Computed values

crystal  case  method  remark  result
otherwise H-covered Si(110)  band of the antisymmetric Ga-Cl stretch of Cl bonded to Ga (one mode per cell) at the reacting site after the step GaCl3(g) → GaCl2* + Cl* (at two bonded surface atoms (bare Si and bare Si)), 1.3 nm² cell  PBEsol  the product may have lower forms  average length of the bonds undergoing the stretching vibration 2.146 Å
Mo(110) (clean)  band of the antisymmetric C-H stretch of CH3 bonded to C (6 modes per cell) at the reacting site after the step SiH3(NiPr2) → SiH3* + NiPr2*, simulation cell of 1.1 nm²  r2SCAN+rVV10  the product may have lower forms  average length of the bonds undergoing the stretching vibration 1.092 Å; Cartesian force constant of the bonded pair projected onto the bond axis 29.9 eV/Å²
amorphous SiO2 with 4.1 OH per nm²  band of the O-H stretch of hydrogen-bonded OH bonded to Si (the higher in wavenumber of 2 such; 2 modes per cell) at the reacting site before the step O-H* + (O)2Hf(C5H5)(NMe2)* → (O)3Hf(C5H5)* + HNMe2 (earlier: HfCp(NMe2)3 binds at O-H and loses NMe2 as HNMe2, then the grafted group loses NMe2 as HNMe2 to another O-H), 1.5 nm² cell  r2SCAN+rVV10  one small patch, and a learned potential made the glass  average length of the bonds undergoing the stretching vibration 0.971 Å; Cartesian force constant of the bonded pair projected onto the bond axis 45.0 eV/Å²; H···O hydrogen-bond length 1.98 Å
clean (101) surface of anatase TiO2  band of the Mo-O stretch of O bonded to Mo (one mode per cell) at the reacting site before the step MoO2Cl* → MoO2* + Cl* (earlier: MoO2Cl2 dissociates at its bond to Cl), simulation cell of 1.2 nm²  r2SCAN+rVV10  -  average length of the bonds undergoing the stretching vibration 1.667 Å; Cartesian force constant of the bonded pair projected onto the bond axis 52.8 eV/Å²
bare Pt(111)  band of the Mo-O stretch of O bonded to Mo (one mode per cell) at the reacting site after the step MoO2Cl2 → MoO2Cl* + Cl*, 1.1 nm² cell  rev-vdW-DF2  the product may have lower forms  average length of the bonds undergoing the stretching vibration 1.692 Å
β-Si3N4(0001) with surface densities of 6.0 nm⁻² for OH and 6.0 nm⁻² for NH  band of the symmetric Hf-N stretch of N bonded to two C and Hf (mixed with the rock of CH3 bonded to N; symmetric N-C stretch of CH3 bonded to N; one mode per cell) at the reacting site after the step O-H* + Hf(NMe2)4 → O-Hf(NMe2)3* + HNMe2, simulation cell of 1.5 nm²  PBEsol  the product may have lower forms  average length of the bonds undergoing the stretching vibration 2.009 Å
SH/H-terminated Ge(100)-(2×1) (one of each per dimer, all SH on the same side of the dimer row)  band of the S-H stretch of SH bonded to Ge and Hf (one mode per cell) at the reacting site after the step S-H* + HfCl4 → S-HfCl3* + HCl, simulation cell of 1.3 nm²  r2SCAN+rVV10  the product may have lower forms  average length of the bonds undergoing the stretching vibration 1.346 Å; Cartesian force constant of the bonded pair projected onto the bond axis 24.5 eV/Å²
Ir(111) (clean)  band of the antisymmetric C-H stretch of CH3 bonded to C (4 modes per cell) at the reacting site after the step ZnEt* → Zn* + Et* (earlier: ZnEt2 dissociates at its bond to Et), simulation cell of 1.0 nm²  rev-vdW-DF2  the product may have lower forms  average length of the bonds undergoing the stretching vibration 1.107 Å
Ru(0001) (clean)  band of the W-F stretch of F bonded to W (one mode per cell) at the reacting site before the step WF5* → WF4* + F* (earlier: WF6 dissociates at its bond to F), simulation cell of 1.0 nm²  PBEsol  -  average length of the bonds undergoing the stretching vibration 1.849 Å
Rh(111) (clean)  band of the symmetric Rh-C stretch of CH bonded to two C and Rh (mixed with the skeletal bend at CH bonded to two C and Rh; 2 modes per cell) at the reacting site before the step C5H5* + H* → CpH (earlier: CpH dissociates at a bond to H), simulation cell of 1.0 nm²  r2SCAN+rVV10  -  average length of the bonds undergoing the stretching vibration 2.186 Å; Cartesian force constant of the bonded pair projected onto the bond axis 3.4 eV/Å²; fraction of the band's vibrational character from the assigned motion 52 %
surface-hydroxylated α-Al2O3(0001) with bridge-bonded OH at an areal density of 15.3 nm⁻²  band of the antisymmetric Hf-O stretch of OH bonded to Hf (mixed with the bend of OH bonded to Hf; the higher in wavenumber of 2 such; one mode per cell) at the reacting site before the step O-H* + O-Hf(OH)3* → (O)2Hf(OH)2* + H2O (earlier: HfCl4 binds at O-H and loses Cl as HCl, then H2O replaces the grafted group's Cl with OH, releasing HCl (three times)), simulation cell of 1.4 nm²  rev-vdW-DF2  -  average length of the bonds undergoing the stretching vibration 2.005 Å
W(110) (clean)  band of the symmetric W-C stretch of C bonded to Mo, O and three W (mixed with the skeletal bend at C bonded to Mo, O and three W; the lower in wavenumber of 2 such; one mode per cell) at the reacting site after the step Mo(CO)6 → Mo(CO)5* + CO*, simulation cell of 1.1 nm²  r2SCAN+rVV10  the product may have lower forms  average length of the bonds undergoing the stretching vibration 2.208 Å; Cartesian force constant of the bonded pair projected onto the bond axis 6.9 eV/Å²; fraction of the band's vibrational character from the assigned motion 34 %
hydroxylated m-HfO2(-111) (2.3 terminal OH and 2.3 μ-OH per nm²)  band of the Hf-O stretch of OH bonded to two Hf (mixed with the bend of OH bonded to two Hf; 2 modes per cell) at the reacting site after the step O-H* + TaCl5 → O-TaCl4* + HCl, simulation cell of 1.3 nm²  rev-vdW-DF2  the product may have lower forms  average length of the bonds undergoing the stretching vibration 2.103 Å
amorphous Si2N2O at surface coverages of 1.7 nm⁻² for NH2, 3.4 nm⁻² for OH and 3.4 nm⁻² for NH  band of the Si-N stretch of NH2 bonded to Si (2 modes per cell), simulation cell of 1.2 nm²  rev-vdW-DF2  one small patch, and a learned potential made the glass  average length of the bonds undergoing the stretching vibration 1.715 Å
uncovered TiN(100)  band of the Mo-O stretch of O bonded to Mo and Ti (the higher in wavenumber of 2 such; one mode per cell) at the reacting site after the step MoO2Cl2 → MoO2Cl* + Cl*, simulation cell of 1.2 nm²  r2SCAN+rVV10  the product may have lower forms  average length of the bonds undergoing the stretching vibration 1.793 Å; Cartesian force constant of the bonded pair projected onto the bond axis 27.4 eV/Å²
bare monoclinic ZrO2(-111)  band of the symmetric N-C stretch of CH3 bonded to N (one mode per cell) at the reacting site after the step SiMe3(NMe2) → SiMe3* + NMe2*, 1.3 nm² cell  PBEsol  the product may have lower forms  average length of the bonds undergoing the stretching vibration 1.466 Å